[optB88-vdW//rev-vdW-DF2] atomic N adsorbed on Mo(110) precovered with 3.6 PF3 per nm², 1.12 nm² cell (remark: the same calculation in rev-vdW-DF2 missed its lab check on clean surfaces): formation energy referenced to gas-phase NH₃ and H₂ = -1.01 eV, ΔE_ads relative to the clean surface (positive = weaker adsorption) = 0.00 eV
[binary-encounter-Bethe (BEB) theory on Hartree-Fock orbitals with an ωB97M-V threshold] gaseous GaMe2(nBu), name: butyldimethylgallium (remark: this method missed its lab check): maximum total electron-impact ionization cross section = 19.7 Å²
[harmonic transition-state theory on RPBE//rev-vdW-DF2] reaction Ir(Me-amd)(CO)2* → Ir(CO)2* + Me-amd* on Ir(111) precovered with 5.0 C2H5 per nm², 1.61 nm² cell, Me-amd: N,N'-dimethylacetamidinate (remark: the barrier may be far too high, as the path may not begin at the reactant's lowest pose; the saddle has no imaginary mode on a rigid slab; the saddle is mainly another motion than the bond's breaking; may be too fast, as any rise to the separated fragments isn't counted; the reactant is unbound in this method, so this means little): decadic logarithm of the forward rate coefficient in s⁻¹ at 200 °C = -13.1, decadic logarithm of the forward rate coefficient in s⁻¹ at 300 °C = -8.9, decadic logarithm of the forward rate coefficient in s⁻¹ at 400 °C = -5.9
[RPBE on r2SCAN geometries] RuSi (space group Pm3̄m), silicon-site silver, chemical potentials bounded by the elemental phases or spontaneous vacancy formation, competing compounds not considered (remark: not checked against measurements; may not be converged with the cell's size): Ag impurity formation energy in the Ru-rich limit, referenced to bulk Ag = 1.79 eV, Ag impurity formation energy in the Si-rich limit, referenced to bulk Ag = 2.27 eV